a mean-field microkinetic model on r²SCAN+rVV10//rev-vdW-DF2 (worse than guessing on published processes) gives thermal ALD of Co on Co(0001) from Co(Me-amd)2, then N2O (doses: 10 Pa for 2 s then 100 Pa for 10 s, with 5 s purges, Me-amd: N,N'-dimethylacetamidinate) (remark: this model missed its lab check; the model has no sink for the precursor's carbon, so any that stays limits growth; the precursor may be bound too weakly, as this method favours another spin; saturation is unsure, as dense layers rebuild the surface; self-limited growth, with solid C favoured) a net number of Co atoms deposited per unit area per cycle at 300 °C of 1.5 atoms/nm².

LAK ΔSCF on r²SCAN geometries predicts that a hydroxyl's O at an O vacancy holding two H (charge +2) in amorphous oxide with a metal composition of In:Ga:Zn = 1:3:2 (remark: a learned potential made the glass; without the cell's charged background, about 0.2 eV higher per unit of positive charge; some sites include a lasting rearrangement of the glass) has a mean O 1s core-level binding-energy shift over 8 sites (relative to the O mean in the defect-free film) of 1.67 eV, an O 1s BE shift vs. the defect-free film's O mean (lowest of 8 sites) of 0.90 eV and a highest O 1s core-level shift among 8 sites, relative to the mean O 1s binding energy of the defect-free film of 2.46 eV.

ωB97M-V//ωB97X-D3(BJ) (ωB97X-V for some structures) gives an intermediate in the gas-phase ligand metathesis WOF4 + Al(C2H5)3 → WO(C2H5)F3 + Al(C2H5)2F (singlet, with both the old and the new bonds) (remark: not checked against measurements) a relative enthalpy at 298 K (vs. separated reactants) of -70.3 kJ mol⁻¹.

binary-encounter-Bethe (BEB) theory on G0W0 levels//ωB97X-D3(BJ) gives gaseous CuBr2 (name: copper dibromide) (remark: not checked against measurements) a 12 eV total electron ionisation (EI) cross-section of 0.444 Å², a 15 eV total electron ionisation (EI) cross-section of 2.26 Å², a 20 eV total electron ionisation (EI) cross-section of 4.89 Å², a 30 eV total electron ionisation (EI) cross-section of 8.14 Å², a 50 eV total electron ionisation (EI) cross-section of 10.7 Å² and a 70 eV total electron ionisation (EI) cross-section of 11.1 Å².